Simulation summary

CsGe<sub>2</sub>Te<sub>3</sub>Tl (space group P2<sub>1</sub>3) by DFT-HSE06 -> theoretical least direct gap 1.74 eV, theoretical band gap with spin-orbit coupling 1.45 eV
ScCuSi (space group P-62m), (10-10) surface by DFT-r2SCAN -> surface energy 1.90 J/m²
CsPtAg (space group P42/mmc) by DFT-r2SCAN (remark: the magnetic order is undecided) -> largest atomic moment 0.27 μB, magnetisation 0.03 T, size of the spin polarisation at Fermi level 78 %, lead of parallel spins over the best other order 0.0 meV per magnetic atom
Ga<sub>2</sub>Ge<sub>2</sub>Te (space group I4<sub>1</sub>/amd), (112) surface by DFT-r2SCAN -> surface energy 0.71 J/m²
AuCrGeTe<sub>5</sub> (space group Pm) by r²SCAN+rVV10 -> largest atomic moment 3.11 μB, magnetisation 0.00 T, size of the spin polarisation at Fermi level 0.00 %, lead of parallel spins over the best other order -41.1 meV per magnetic atom
Ag2HfIrO5 (space group Pmn21) by DFT-r2SCAN -> formation energy -1.58 eV per atom
Al<sub>6</sub>C<sub>6</sub>Cr<sub>6</sub>Mn<sub>2</sub>Y<sub>3</sub>Zr (space group Cm) by DFT-r2SCAN -> shear modulus 104 GPa, Young's modulus 244 GPa
CoNi2P (space group Pnma) by r²SCAN+rVV10 -> formation energy -0.33 eV per atom
NaNiO<sub>12</sub>Sr<sub>6</sub>Ti<sub>2</sub> (space group R32) by DFT-r2SCAN (remark: the magnetic order is undecided) -> largest atomic moment 1.87 μB, magnetisation 0.12 T, lead of parallel spins over the best other order -0.5 meV per magnetic atom
chromium titanium aluminum carbide (space group P6<sub>3</sub>/mmc) by DFT-r2SCAN -> density 5.04 g/cm³, energy above competing phases -12 meV/atom, cohesive energy 5.51 eV/atom, states at Fermi level 0.37 per eV per atom [experimental value: density = 5.04 g/cm³ (ceramic)]
LaSbO4 (space group P21/c) by r²SCAN+rVV10 -> volume 14.5 Å³ per atom
VCeSe3 (space group Cmcm, #63) by DFT-r2SCAN -> largest atomic moment 1.97 μB, magnetisation 0.31 T, size of the spin polarisation at Fermi level 100 %, lead of parallel spins over the best other order 8.7 meV per magnetic atom